Calculated properties

With PBEsol ΔSCF on r2SCAN+rVV10 geometries, we obtain for an F atom (in F2N; bonded to N; one of 2 alike) of reacted NF3 (split into F2N (on Ge) and F (on Ge)) on Ge(100)-(2×1), with one H on each dimer atom (coverage 0.78 per nm²) (remark: not checked against measurements; other products may be lower; less sure, as electrons probably drifted into a level that the hole pulls down) an E<sub>B</sub>(F 1s) − E<sub>B</sub>(F 1s, F bonded to N in NF<sub>3</sub> gas) of -4.35 eV.

Calculations on antipolar Pbca-Hf<sub>0.5</sub>Zr<sub>0.5</sub>O<sub>2</sub> with 3.12% of the host cations replaced by germanium and 3.12% by cerium (zero stress, one Hf<sub>15</sub>Zr<sub>15</sub>GeCeO<sub>64</sub> special quasirandom structure (SQS)) with r2SCAN+rVV10 yield an average AIM (Bader) charge of Ge of 2.48 e, an average AIM (Bader) charge of Hf of 2.73 e, an average AIM (Bader) charge of Zr of 2.69 e, an average AIM (Bader) charge of Ce of 2.41 e and an average AIM (Bader) charge of O of -1.35 e.

Calculations on the bond-cleaving attack of HF, accompanied by H<sub>3</sub>PO<sub>4</sub>, on the Si–N bond of the Si3N4 cluster model Si(NH<sub>2</sub>)<sub>3</sub>-N(SiH<sub>3</sub>)<sub>2</sub> in water (with 3 extra water molecules treated explicitly, 1 mol L⁻¹ preassembled etchant, via an associative pathway) with r2SCAN-D4/SMD//B3LYP-D4 (remark: this method missed its lab check) yield a Gibbs energy of the eighth transition state relative to the separated reactants (Si-F forms, 25 °C) of -52.6 kJ/mol, a Gibbs energy of the eighth intermediate relative to the separated reactants (adduct, 25 °C) of -139.0 kJ/mol, a Gibbs energy of the ninth transition state relative to the separated reactants (H transfer, 25 °C) of -92.7 kJ/mol, a Gibbs energy of the ninth intermediate relative to the separated reactants (adduct, 25 °C) of -92.8 kJ/mol and a Gibbs energy of the tenth transition state relative to the separated reactants (Si-N breaks, 25 °C) of -78.8 kJ/mol.

Calculations on a lone Mo adatom on the Ge-alloyed Al(111) surface, with Ge in 25% of top-layer sites with r2SCAN+rVV10 (remark: not checked against measurements; the adatom is metastable, as it's lower once it enters or rearranges the surface; functionals disagree on its spin; the added element's arrangement is assumed) yield an activation energy for adatom hopping along the easiest direction of 0.323 eV and an adatom–substrate atom exchange barrier of 0.054 eV.

Calculations on In on Ga's site next to Mg on Ga's site in β-Ga2O3 [C2/m] (charge 0, spin 1/2, on the Ga site with 6 O at a mean 2.00 Å and the Ga site with 6 O at a mean 2.00 Å, about C1 symmetry, nucleus: In with 6 O at 2.08 to 2.20 Å, part of the defect, 4.8 Å from the atom with the most spin) with HSE06 hybrid DFT (remark: the isotropic part lacks core polarization) yield a ¹¹⁵In isotropic hyperfine constant of -6.45 MHz and an anisotropic ¹¹⁵In hyperfine interaction constant b (A∥ = a + 2b) of 0.40 MHz.

With r2SCAN meta-GGA, we obtain for an In atom (neighbours O at 2.08, 2.09, 2.11, 2.16 and 2.29 Å; nearest metal Ga at 3.00 Å; 2.31 Å from the defect) at an O vacancy (charge +2; the missing O was bonded to 2 In and 2 Ga; nearest metals Ga at 2.1 Å, In at 2.3 Å, Ga at 2.4 Å, In at 2.7 Å and Ga at 3.3 Å) in a-In–Ga–Zn–O with cation ratio In:Ga:Zn = 2:3:1 (remark: such values missed their lab check, which had only other elements; a learned potential made the glass) a nuclear quadrupole interaction constant C_Q(¹¹⁵In) of -214 MHz and an asymmetry parameter η of the electric field gradient tensor of 0.60.

With HSE06 on r2SCAN geometries, we obtain for an O atom (bonded to 2 Ga and 1 Zn; 3.59 Å from the defect) at an O vacancy (charge 0; the missing O was bonded to 2 Ga and 2 Zn; nearest metals Ga at 1.5 Å, Zn at 1.5 Å, Ga at 1.9 Å, Zn at 2.9 Å and Ga at 3.5 Å) in amorphous Ga-Zn mixed oxide with a molar Ga-to-Zn ratio of 1:2 (remark: such values missed their lab check; a learned potential made the glass) a C_Q(¹⁷O) of -3.85 MHz.

With PBEsol (partly with r2SCAN force constants) + T-matrix and Boltzmann transport, we obtain for the point defect As<sub>O</sub> in sapphire (aluminum(III) oxide) (zero charge, 1 unpaired e⁻, directional avg.) (remark: the same calculation in r2SCAN missed its lab check; leaves out scattering by the defect's spin or reorientation) a defect concentration n<sub>d</sub> that lowers κ<sub>L</sub> by 10% at 300 K of 1.6e+19 cm^-3 and a defect concentration n<sub>d</sub> that lowers κ<sub>L</sub> by 50% at 300 K of 2.6e+20 cm^-3.

With BEEF-vdW + harmonic transition-state theory on rescaled rev-vdW-DF2 geometries and vibrations, we obtain for outward diffusion of N at the Al-terminated NiAl(100) surface (1.5 N atoms/nm², from its most stable site 2.15 to 4.3 Å deep to that up to 2.15 Å deep) (remark: not checked against measurements; run without spin, though it may be magnetic) a lg(k/s⁻¹) at 200 °C of 9.5, a lg(k/s⁻¹) at 300 °C of 10.1 and a lg(k/s⁻¹) at 400 °C of 10.6.

Calculations on the Zn_Zr defect 1.1 Å beneath the Si-terminated (021) surface of ZrSi<sub>2</sub> (c shortest, b longest axis, Zn relaxes away from the substitutional position) with rev-vdW-DF2 yield a vertical offset of Zn above the highest atoms of the clean substrate of 0.05 Å, an off-site displacement of Zn of 1.39 Å, a shortest Zn–Si distance of 2.39 Å, a QTAIM charge of Zn of 0.19 e and a maximum host-atom displacement Δr<sub>max</sub> of 0.24 Å.

Calculations on dissolved Re in molybdenum mononitride [Pnma] (rich limits from the elemental reference phases or the onset of spontaneous vacancy formation, neglecting secondary compound phases) with optB86b-vdW on r2SCAN geometries (remark: not checked against measurements; the perfect host can distort, which makes this less sure; this route is in doubt) yield a Mo-rich equilibrium activation enthalpy of interstitial diffusion, with its most stable site as the zero of energy of 10.23 eV and a N-rich equilibrium activation enthalpy of interstitial diffusion, with its most stable site as the zero of energy of 11.30 eV.

With LC-ωPBE-D3(BJ)/SMD//B3LYP-D4, we obtain for the breaking of the Al-O bond by HBr(aq) in aluminum silicate modeled as the cluster Al(OH)<sub>2</sub>(H<sub>2</sub>O)-OSi(OH)<sub>3</sub> (reactants plus 3 explicit H2O, preformed etchant complex conc. 1 M, incoming group attaches to the metal first) (remark: this method missed its lab check; the change with temperature is unreliable; the metal has fewer neighbors than in many solids, so may react far more easily than its film; the metal may hold too few waters; ωB97M-V's barriers on metals are below measured ones; forms with a further bridge, which can be much lower, were left out) a log10 of the Eyring rate constant per bond (s⁻¹) at 80 °C and 1 M preassociated etchant of 3.4.